First-principles data

* LiInSiO4 (Pnma): DFT (r2SCAN) strongest IR peak position 800 cm^-1, infrared intensity IIR of the strongest IR-active phonon 819 km/mol, infrared intensity sum 4575 km/mol, maximum polar-mode LO frequency ωLO 1070 cm^-1
* CaB4O7 (Pmn21), at 300 K: DFT (r2SCAN) cubic anharmonicity of the forces at classical thermal amplitudes as a percentage of the harmonic term 10, four-phonon scattering as a percentage of all scattering of heat-carrying phonons 8, 100 × κC/(κP + κC) 6
* BaAgAuGeS4 (C2): r2SCAN+rVV10 mean vibrational wavenumber of the Ag sublattice 78 cm^-1, mean vibrational wavenumber of the Ba sublattice 76 cm^-1, mean vibrational wavenumber of the Au sublattice 73 cm^-1, mean vibrational wavenumber of the Ge sublattice 208 cm^-1, mean vibrational wavenumber of the S sublattice 243 cm^-1
* Bi6O8S (R-3), holes: r2SCAN with spin–orbit coupling Seebeck coefficient (1e+18 cm⁻³ doping, 600 K) 764 uV/K, Seebeck coefficient (1e+19 cm⁻³ doping, 600 K) 565 uV/K, Seebeck coefficient (1e+20 cm⁻³ doping, 600 K) 368 uV/K, Seebeck coefficient (1e+21 cm⁻³ doping, 600 K) 172 uV/K
* Rh2O3(II)-type Ga2O3: DFT (r2SCAN) mean vibrational wavenumber of the Ga sublattice 232 cm^-1, mean vibrational wavenumber of the O sublattice 487 cm^-1
* Sr3NiIrO6 (R-3c): r2SCAN+U root-mean-square displacement of oxygen along the c axis at 298 K 0.090 Å, O RMS displacement ⊥ c at 298 K 0.086 Å
* Sc6SbO12 (R-3): DFT (r2SCAN) average self-force constant of Sc 173 N/m, average self-force constant of Sb 524 N/m, average self-force constant of O 190 N/m
* MgInGaSe4 (I-4): r2SCAN+rVV10 energy above the hull (EAH) 7 meV per atom, energy of cohesion 3.53 eV per atom, ρ_calc 4.62 g/cm3